transition-state theory on r²SCAN+rVV10 gives the reaction As-Se + HF → As-F + H-Se of one molecule with one As-Se bond in As$_{2}$Se$_{3}$ (amorphous) (a single typical 2.41 Å bond between the attacked As (bound to 3 Se) and the leaving Se (bound to 2 As, bond angle 94°)) (remark: not checked against measurements; a learned potential made the glass; may be several orders of magnitude too high; the highest of 2 saddles; no tunnelling or back reaction) a log₁₀ of the elementary-step rate constant in s⁻¹ once the molecule has reached the bond, at 25 °C of -10.2 and a log₁₀ of the pseudo-first-order rate constant per bond in s⁻¹, in equilibrium with gas at 1 bar and 25 °C of -10.4.